crystal  space group  system  theory  remark  σ_uniaxial (tensile > 0) [GPa]
Ga2Y  P6/mmm, No. 191  uniaxially strained by +3% along [0001]  PBEsol  doubtful: two programs disagree under PBEsol  3.137
AgInSn2  P-6m2  -1% uniaxial strain along [11-20]  PBEsol  -  -0.187
C2GaV  P3m1, No. 156  +4.5% uniaxial deformation along [0001], cell otherwise fixed  PBEsol  -  3.949
HfGe2SiO8  Cmmm  +2.4% uniaxial strain along [010]  PBEsol  -  10.32